According to HSE06 with independent particles, rhombohedral BeZn3Al4Sb4Te4 [R3m] (wavelength: 248) has an α_HSE06(248 nm) of 145.50 per μm and an ε_∞ (HSE06-IPA) of 8.12. According to HSE06 with independent particles, rhombohedral ZnAlSbTe [R3m] (wavelength: 248) has an α_HSE06(248 nm) of 141.95 per μm and an ε_∞ (HSE06-IPA) of 8.19. At the HSE06 with independent particles level, orthorhombic palladium dioxide [Pbcn] (wavelength: 248) shows an α_HSE06(248 nm) of 144.29 per μm and an ε_∞ (HSE06-IPA) of 9.73. At the HSE06 with independent particles level, hexagonal TlScS2 (thallium scandium sulfide) [P63/mmc] (wavelength: 248) shows an α_HSE06(248 nm) of 111.50 per μm and an ε_∞ (HSE06-IPA) of 7.19.